| formula | symmetry | system | method | remark | result |
|---|---|---|---|---|---|
| O vacancy near the interface of HfO2/SiO2 on the Si(110) substrate | - | 0.5 Å into the amorphous SiO2 from interface 1, the upper (110) face of Si against SiO2, total charge 0, reaction: Si-Si + H2O → Si-OH + H-Si | DFT-HSE06 | one path at one site in one model; not checked against measurements | energy of the initial state relative to the neutral site alone and H2O in the gas 0.08 eV; energy of the final state relative to the neutral site alone and H2O in the gas -0.55 eV |
| Si2H6 on the Si-terminated (10-12) surface of TaSi2 precovered with 7.9 Br/nm² | - | A = 1.53 nm² | rev-vdW-DF2 | the surface itself rearranges; it may split as it lands; the layer has a lower arrangement that the search missed; may include a further rebuilding of the surface | longest Si-H bond length within the adsorbate 1.50 Å; Si-Si bond length within the adsorbate 2.35 Å |
| bare tetragonal SrTiO3(001), SrO-ended | - | ordered monolayer of the sulfonic acid C8H18O3S (R-SO3H → RSO3* + H*, R = octyl, H* on a surface anion), 2-molecule cell, 2.2 molecules/nm² | optB88-vdW on rev-vdW-DF2 geometries | this kind of calculation missed its lab check; such changes were mostly too negative | change in work function on coating (the step in the vacuum level, with no band bending) 1.25 eV |
| cubic zinc sulfide | - | vacancy-Al pair (V_Zn–Al_Zn), charge -1, Cs symmetry, local vibrational mode: the 5th highest of 5 found about its light atoms, mostly of atoms other than the defect's Al, in a phonon gap | DFT-r2SCAN | the defect has a further local mode, which wasn't calculated | share of the mode's kinetic energy (on an S 2.29 Å from the defect's Al, the higher in share of 2 such) 0.37; share of the mode's kinetic energy (on an S 2.29 Å from the defect's Al, the lower in share of 2 such) 0.34; share of the mode's kinetic energy (on an S 2.30 Å from the defect's Al) 0.06 |
| densified SiO2 glass | - | reaction Si-O + NH3 → Si-NH2 + H-O of one molecule with one Si-O bond, in the product state after cleavage of one typical Si–O bond (length 1.61 Å, Si–O–Si angle 148°, Si center bound to 4 O, departing O to 2 Si) | r²SCAN+rVV10 | the glass is a bond-switching model; other bonds change too | distance from the attacked Si to the leaving O 2.60 Å; distance from the attacked Si to the molecule's N 1.77 Å; distance from the molecule's N to the transferred H 3.27 Å; distance from the leaving O to the transferred H 0.97 Å |
| c-boron nitride | - | substitutional Si impurity at the B site (Si_B), μ_tot(q = 0) = 1 μB, μ_tot(q = -1) = 0 μB | DD-r²SCAN | one charge is never the lowest (negative U); the carrier changes its orbital on the way; from an extrapolated curve; such barriers missed their lab check, and real ones can be far lower | Marcus capture barrier (electron capture at charge 0) 0.47 eV; Marcus capture barrier (hole capture at charge -1) 0.69 eV |
| Si0.5Ge0.5(100) with each dimer bearing OH at its Si end and H at its Ge end, on alternating sides from dimer to dimer along the row | - | band of the antisymmetric Mo-O stretch of O bonded to Mo (one mode per cell) at the reacting site after the step O-H* + MoO2Cl2 → O-MoO2Cl* + HCl, simulation cell of 1.2 nm² | r²SCAN+rVV10 | one random arrangement of the alloy; the product may have lower forms | harmonic wavenumber 959 cm-1; harmonic wavenumber with D in place of H 958 cm-1 |
| amorphous gallium zinc oxide with an atomic Ga:Zn ratio of 1:1 | - | O atom (bonded to 2 Ga and 2 Zn; to 2 Ga and 1 Zn without the defect; 2.66 Å from the defect) at an O vacancy holding two H (charge 0; as two H on metals; the missing O was bonded to 2 Ga and 1 Zn; nearest metals Ga at 1.8 Å, Ga at 2.1 Å, Zn at 2.1 Å, Ga at 3.5 Å and Zn at 3.7 Å) | HSE06 on r²SCAN geometries | such values missed their lab check; a learned potential made the glass; the sign means little, as η is near 1 | quadrupole coupling C_Q of ¹⁷O 2.84 MHz |
| MFM capacitor at 0 V (ferroelectric: Pca21 Hf0.5Zr0.5O2 (001), both electrodes: Si-terminated CoSi2 (001)) | - | 10-cation-layer single-domain film, chemically ordered alloy, fluorite-type CoSi2 electrodes strained to match it, atomically abrupt interfaces, cubic fluorite as the polarization reference | PBEsol with a finer k-mesh on r²SCAN+rVV10 geometries | the same calculation in r2SCAN+rVV10 missed its lab check; the electrode is strained by up to 5.1%; includes any change in the interface's bonding | change in the electron barrier on polarization switching (pointing away from the electrode minus toward it) -0.04 eV |
| S segregant at the N-terminated Ir(111)/WC-type TaN(0001) coincidence interface | - | 1 solute per 1.02 nm², 16:13 surface unit cell match, twist angle 13.9°, TaN strain 2.7% and 2.7% | RPBE | the same calculation in r2SCAN missed its lab check; an idealized interface, with no sites tried inside the TaN; the fracture surfaces are metastable | Rice-Wang change in the work of separation per solute atom (negative if embrittling) (solute on the Ir fracture surface) -2.36 eV |
| a free-standing (101) film of 8 cation layers cut from polar orthorhombic (Pca21) HfO2 | - | polar axis c, at +1.5% biaxial strain, bare | r²SCAN+rVV10 | not checked against measurements; it may have no barrier to the lower form; only metastable | vacuum level at the polarization's positive face minus that at its negative face -1.61 eV |
| wurtzite Al0.67Sc0.33N(0001) film sandwiched between two Mo(110) electrodes under short-circuit boundary conditions | - | 8 cation planes thick, ordered alloy with zigzag chains of the rarer cation, bcc Mo strained to fit the film, single domain, with Y in place of all the outermost cations at its top interface, polarized toward the top interface | r²SCAN+rVV10 | not checked against measurements; an interface reacted | out-of-plane electric field in the film (negative if it opposes the polarization) 4.1 MV/cm |
| monoclinic ZrO2 | P21/c | Rh on Zr's site, charge +2, spin 3/2, about C1 symmetry, nucleus: Rh with 6 O at 1.83 to 2.13 Å, part of the defect and with the most spin | DD-PBE0 on HSE06 geometries | a lower, rearranged state exists | net spin on the atom (in its Voronoi cell) 1.123 electrons |
| PdSi | Pnma | MnP-type structure, axes b < a < c, in shear on (001) along [010], other stresses relaxed | DFT-r2SCAN | not checked against measurements; the structure may change to another form before the highest stress; in r2SCAN an instability sets in before the peak | engineering shear strain at the peak stress 26.6 % |
| amorphous In-Ga-Zn oxide (In:Ga:Zn = 4:1:1) | - | O atom (bonded to 1 In, 1 Ga and 2 Zn; 2.56 Å from the defect) at an O vacancy holding two H (charge 0; as two H on metals; the missing O was bonded to 3 In and 1 Zn; nearest metals In at 2.2 Å, Zn at 2.2 Å, In at 2.3 Å, In at 2.5 Å and Ga at 3.2 Å) | DFT-r2SCAN | not checked against measurements; a learned potential made the glass; with the core hole its sign may differ | initial-state O 1s binding-energy shift (relative to its element's mean in the defect-free film) -0.09 eV; initial-state O 1s binding-energy shift (relative to the same atom without the defect) 0.00 eV |
| MeOH adsorbed on amorphous Ta2O5 with 4.7 OH per nm² | - | molecularly adsorbed at 0.79 per nm² | rev-vdW-DF2//r²SCAN+rVV10 | not checked against measurements; one small patch, and a learned potential made the glass; the surface is metastable, as it has a lower form | adsorption energy (negative if bound) -0.91 eV |
| clean Cu2O(111) surface | - | O atom (bonded to H and C; donating an H bond to O) of intact adsorbed acetic acid, adsorbed at a surface density of 0.81 × 10¹⁴ per cm² | r²SCAN ΔSCF on r²SCAN+rVV10 geometries | its lab check passed, but had no case like this; another termination may be more stable; the surface is metastable, as it has a lower form; includes a rearrangement of the slab; less sure, as electrons probably drifted into a level that the hole pulls down | core-level O 1s binding energy (from the vacuum level of the adsorbate-free surface, calibrated to one measured line) 538.57 eV; core-level O 1s binding-energy shift (relative to the substrate's own line) 2.84 eV; final-state (screening) part of the O 1s shift (relative to the substrate's own line) 2.08 eV |
| reaction TaH(NH2)Cp2* → TaHCp2* + NH2* on N-terminated ε-TaN(10-11) | - | - | RPBE//rev-vdW-DF2 | this method puts whole depositions too far uphill; an adsorbate's ring lies on the surface, and has nearly left its metal | reaction energy (each species adsorbed separately) -1.40 eV |
| calcium- and zirconium-codoped wurtzite AlN, with 16.7% and 16.7% of cation sites occupied, respectively | - | (0001) film, -1% biaxial strain, one Al32Ca8Zr8N48 SQS, lowest-barrier unconstrained switching path found, 48 f.u. | DFT (LDA) | not checked against measurements | switching barrier 30.2 meV per formula unit |
| polar orthorhombic (Pca21) Hf0.25Zr0.75O2 with Ti on 6.25% of the cation sites | - | stress-free, one quasi-random Zr23Hf7Ti2O64 cell | r²SCAN+rVV10 | - | effective coordination number of Ti 5.8; mean bond length of Ti 2.010 Å; effective coordination number of Zr 6.7; mean bond length of Zr 2.143 Å; effective coordination number of Hf 6.8; mean bond length of Hf 2.131 Å |
| AlN(0001), with three F for every four top Al atoms | - | surface Al atom (bonded to F and 3 N; 1.7 Å below the adsorbate-free surface's top heavy atom; one of 5 alike) beside intact adsorbed SiH2Cl2, coverage 1.00 per nm² | r²SCAN on r²SCAN+rVV10 geometries | the slab has an unscreened polarization field; at best metastable, as a reacted form is lower; a bond of the surface opens | Bader charge of Al (ground state) 2.43 e; Bader charge of Al (with the core hole, counting its charge) 2.79 e; range of the initial-state Al 2p3/2 shifts over the like atoms (highest less lowest) 0.40 eV |
| non-crystalline Ga2O3 | - | metal with a share of the trapped electrons at interstitial H (charge -1; with two electrons trapped on metals) | DFT-r2SCAN | such values missed their lab check; a learned potential made the glass; some sites may ionize in a larger cell; most sites include a lasting rearrangement of the glass | size of the quadrupole coupling C_Q of ⁷¹Ga (mean over 60 sites where that is Ga) 25.4 MHz; size of the quadrupole coupling C_Q of ⁷¹Ga (lowest of 60 sites where that is Ga) 9.9 MHz; size of the quadrupole coupling C_Q of ⁷¹Ga (highest of 60 sites where that is Ga) 46.9 MHz; scatter (1σ) of the size of the quadrupole coupling C_Q of ⁷¹Ga (over 60 sites where that is Ga) 6.4 MHz; size of the quadrupole coupling C_Q of ⁷¹Ga (mean over the 45 sites where it's bonded to 3 O) 25.7 MHz; size of the quadrupole coupling C_Q of ⁷¹Ga (mean over the 14 sites where it's bonded to 4 O) 23.1 MHz |
| RuCp2 adsorbed on hydroxylated MgO(111), with 13.1 bridging OH per nm² | - | molecularly adsorbed at 1.09 per nm² | r²SCAN+rVV10 | - | shortest nonbonded distance from adsorbate C to surface H 2.46 Å |
| the reaction CO2* → CO* + O* on Si-terminated tetragonal MoSi2(112) precovered with 7.3 O per nm² | - | 1.24 nm² cell | optB88-vdW//rev-vdW-DF2 | the same calculation in rev-vdW-DF2 missed its lab check on clean surfaces' barriers; the layer has a lower arrangement that the search missed; the surface itself rearranges; counts from the reactant's rearranged layer; the top may be too high, as its layer is in a higher form than the reactant's; may include a further rebuilding of the surface; any barrier to entering the layer is left out; only an estimate, as no saddle converged | energy of the transition state relative to the gas-phase reactant -0.01 eV |
| cubic Al (aluminum) | Fm-3m | decohesion at a (111) layer of lead atoms substituting for aluminum, Pb coverage 3.63 atoms nm⁻² or 1 per 4 primitive 1×1 cells of the plane, no net cell charge, cut through a 2.30 Å interlayer gap, Pb embedded in the bulk before separation | DFT-r2SCAN | estimated from the stress that remains | expansion normal to the sheet 0.37 Å |
| 2H-WS2 | P63/mmc | Mo on W's site next to a vacancy of S, 2H polytype, at the measured lattice, charge 0 | DFT-r2SCAN | - | Bader charge of S (mean over 2 atoms 3.9 Å from the defect's centre) -0.69 e; Bader charge of S (mean over 2 atoms 4.0 Å from the defect's centre) -0.66 e; Bader charge of W (mean over 2 atoms 4.1 Å from the defect's centre) 1.35 e; Bader charge of S (mean over 2 atoms 4.6 Å from the defect's centre) -0.66 e |
| gas-phase reaction SiH2I2 + HBr → SiH2BrI + HI | - | - | transition-state theory with Eckart tunneling on ωB97M-V//ωB97X-D3(BJ) | this method missed its lab check on rates | log10 of the reaction probability per collision (100 °C, high-pressure limit) -24.2; log10 of the reaction probability per collision (200 °C, high-pressure limit) -19.8; log10 of the reaction probability per collision (300 °C, high-pressure limit) -17.0; log10 of the reaction probability per collision (400 °C, high-pressure limit) -14.9 |
| Mo((CH3)3CN)2Cl2 adsorbed on Mo(110) precovered with 14.3 Zn per nm² | - | 1.75 nm² cell | r²SCAN+rVV10//rev-vdW-DF2 | the same calculation in rev-vdW-DF2 missed its lab check on clean surfaces; an adsorbed state may be short-lived; it may split as it lands; the clean surface was searched harder than the layer | change in adsorption energy from the clean surface (positive if weaker) 4.15 eV |
| amorphous indium zinc oxide with an atomic In:Zn ratio of 1:5 | - | Zn atom (bonded to 4 O; 3.45 Å from the defect) at an O vacancy holding two H (charge +2; as one H on metal and a hydroxyl; the missing O was bonded to 2 In and 2 Zn; nearest metals Zn at 1.9 Å, Zn at 1.9 Å, In at 2.6 Å, In at 2.9 Å and Zn at 3.3 Å) | HSE06 on r²SCAN geometries | such values missed their lab check; a learned potential made the glass; the sign means little, as η is near 1 | quadrupole coupling C_Q of ⁶⁷Zn 22.6 MHz |
| bare α-Al2O3(1-102) slab | - | ordered monolayer of the amine C6H7N (R-NH2 → RNH2*, R = phenyl), 2-molecule cell, 2.74 molecules/nm² | rev-vdW-DF2 | - | mean number of bonds to the surface 1 per molecule; mean bond length from the molecule's N to the surface's Al 2.03 Å |
| trigonal Ta2N (ditantalum nitride) | P-31m | diffusion of interstitial Cd | DFT-r2SCAN | not checked against measurements | migration barrier (within the (001) plane) 1.40 eV; migration barrier (in all three dimensions) 3.12 eV; solution energy at the highest saddle (against bulk Cd) 10.33 eV |
| HfC | Fm-3m | Al on Hf's site | DFT-r2SCAN | - | Bader charge of Al 2.42 e; magnetic moment of Al 0 μB; relaxation volume -3.8 Å³; shortest Al-C distance 2.30 Å |